Computed values

Within transition-state theory on r2SCAN+rVV10, the reaction LaCp3 → C15H14La* + H* (by C-H scission; LaCp3 = tris(cyclopentadienyl)lanthanum) at a full inhibitor layer of aniline (bound by aniline → C6H6N* + ½ H2; 2.7 per nm²), less one molecule per cell, on clean tungsten (110) surface (1.48 nm² supercell, gas pressure 10 Pa) (remark: not checked against measurements; with estimated vibrations) is found to have a base-10 logarithm of the per-site net rate in s⁻¹ at 150 °C, assuming no competing reactions of 4.1, a base-10 logarithm of the per-site net rate in s⁻¹ at 250 °C, assuming no competing reactions of 4.1 and a base-10 logarithm of the per-site net rate in s⁻¹ at 350 °C, assuming no competing reactions of 4.1.
The reaction Hf(NEtMe)4 → HfC12H32N4(H)* (in which the surface's O-H bond parts, with what it took from the surface in brackets; Hf(NEtMe)4 = tetrakis(ethylmethylamido)hafnium) at a full inhibitor layer of (dimethylamino)trimethylsilane (bound by SiMe3(NMe2) + H* → SiC3H9* + C2H7N; 2.5 per nm²), less one molecule per cell, on amorphous HfO2 with 6.7×10¹⁴ OH/cm² (1.19 nm² supercell, gas pressure 10 Pa) was studied in transition-state theory on rev-vdW-DF2//r2SCAN+rVV10 (remark: not checked against measurements; a product has no bond to the surface, and might desorb; crowded by its periodic images; one patch of a glass that a learned potential made; the product can fall back, so it assumes a further step that takes 1 s; with estimated vibrations), where its base-10 logarithm of the per-site net rate in s⁻¹ at 150 °C, assuming no competing reactions equals -10.1, its base-10 logarithm of the per-site net rate in s⁻¹ at 250 °C, assuming no competing reactions equals -11.7 and its base-10 logarithm of the per-site net rate in s⁻¹ at 350 °C, assuming no competing reactions equals -12.7.
The reaction Ru(tmm)(CO)3 → Ru(tmm)(CO)2* + CO* (Ru(tmm)(CO)3 = tricarbonyl(trimethylenemethane)ruthenium) at a full inhibitor layer of iodoethane (bound by EtI → C2H5* + I*; 1.7 per nm²) on bare TiN(100) (1.78 nm² cell, gas at 10 Pa) was studied in transition-state theory on r2SCAN+rVV10 (remark: not checked against measurements; an unconfirmed saddle; its electronic state is in doubt; the product can fall back, so it assumes a further step that takes 1 s; with estimated vibrations), where its base-10 logarithm of the per-site net rate in s⁻¹ at 150 °C, assuming no competing reactions equals -1.7, its base-10 logarithm of the per-site net rate in s⁻¹ at 250 °C, assuming no competing reactions equals -0.5 and its base-10 logarithm of the per-site net rate in s⁻¹ at 350 °C, assuming no competing reactions equals -2.1.
The reaction [C7H5O2]* + Ru(EtCp)2 → EtCp* + [C7H5O2]Ru(EtCp)* (Ru(EtCp)2 = bis(ethylcyclopentadienyl)ruthenium) at a full inhibitor layer of benzoic acid (bound by PhCOOH → C7H5O2* + ½ H2; 1.9 per nm²) on clean ruthenium (0001) surface (1.57 nm² supercell, gas pressure 10 Pa) was studied in transition-state theory on optB88-vdW//r2SCAN+rVV10 (remark: not checked against measurements; from a constrained structure, not a true saddle; its electronic state is in doubt; the final products' energy is unknown; with estimated vibrations), where its base-10 logarithm of the per-site net rate in s⁻¹ at 150 °C, assuming no competing reactions equals -39.0, its base-10 logarithm of the per-site net rate in s⁻¹ at 250 °C, assuming no competing reactions equals -31.8 and its base-10 logarithm of the per-site net rate in s⁻¹ at 350 °C, assuming no competing reactions equals -26.9.
Within transition-state theory on rev-vdW-DF2//r2SCAN+rVV10, the reaction [C4H9S]* + Ru(C6H6)(chd) → [C4H9S]Ru(C6H6)* + chd (Ru(C6H6)(chd) = (benzene)(1,3-cyclohexadiene)ruthenium) at a full inhibitor layer of butanethiol (bound by BuSH → C4H9S* + ½ H2; 6.1 per nm²), less one molecule per cell, on clean copper (111) surface (1.48 nm² supercell, gas pressure 10 Pa) (remark: not checked against measurements; from a constrained structure, not a true saddle; its electronic state is in doubt; the final products' energy is unknown; with estimated vibrations) is found to have a base-10 logarithm of the per-site net rate in s⁻¹ at 150 °C, assuming no competing reactions of -47.5, a base-10 logarithm of the per-site net rate in s⁻¹ at 250 °C, assuming no competing reactions of -38.5 and a base-10 logarithm of the per-site net rate in s⁻¹ at 350 °C, assuming no competing reactions of -32.4.
The reaction O-[C3H9Si]* + Cu(dmap)2 → O-Cu(dmap)* + [C3H9Si]dmap (Cu(dmap)2 = bis(1-dimethylamino-2-propoxo)copper) at a full inhibitor layer of (dimethylamino)trimethylsilane (bound by SiMe3(NMe2) + H* → SiC3H9* + C2H7N; 2.8 per nm²), less one molecule per cell, on amorphous SiO2 with 4.1×10¹⁴ OH/cm² (1.45 nm² supercell, gas pressure 10 Pa) was studied in transition-state theory on rev-vdW-DF2//r2SCAN+rVV10 (remark: not checked against measurements; an unconfirmed saddle; one patch of a glass that a learned potential made; the slab has a lower form; with estimated vibrations), where its base-10 logarithm of the per-site net rate in s⁻¹ at 150 °C, assuming no competing reactions equals -19.6, its base-10 logarithm of the per-site net rate in s⁻¹ at 250 °C, assuming no competing reactions equals -16.5 and its base-10 logarithm of the per-site net rate in s⁻¹ at 350 °C, assuming no competing reactions equals -14.4.